## TiHfCN (P4/mmm), neutral vacancy on the Ti sublattice (VTi), calculated in a cell of 32 atoms
DFT-PBEsol results
density of states within about 0.4 eV of the Fermi level: 0.231 states/eV per atom

## InCu3O2 (R-3m)
DFT-PBEsol results
density of states within about 0.4 eV of the Fermi level: 0.112 states/eV per atom

## Hf₂VTiSi₄ (Pm), Sc incorporated on the vanadium sublattice (Sc_V), 1 in every 4 substituted
DFT-PBEsol results
density of states within about 0.4 eV of the Fermi level: 0.435 states/eV per atom

## TaCr2 (P63/mmc)
WC results
density of states within about 0.4 eV of the Fermi level: 0.954 states/eV per atom

## MgAu₂PbSn₂ (R3m), Cd incorporated on the Pb sublattice (CdPb), 1 in every 4 substituted
DFT-PBE results
density of states within about 0.4 eV of the Fermi level: 0.386 states/eV per atom

## ordered Hf₀.₂₅Zr₀.₅Ti₀.₂₅Si₂ (Cm), neutral vacancy on the Si sublattice (VSi) (site 7 of 8), calculated in a cell of 36 atoms
DFT-PBEsol results
density of states within about 0.4 eV of the Fermi level: 0.257 states/eV per atom

## TiTaC₂ (R3̄m), Zr incorporated on the Ta sublattice (ZrTa), 1 in every 8 substituted
DFT-PBEsol results
density of states within about 0.4 eV of the Fermi level: 0.274 states/eV per atom

## WTaS₃Se (P3m1), neutral Cu interstitial (Cuᵢ), calculated in a cell of 36 atoms
rVV10 results
density of states within about 0.4 eV of the Fermi level: 0.455 states/eV per atom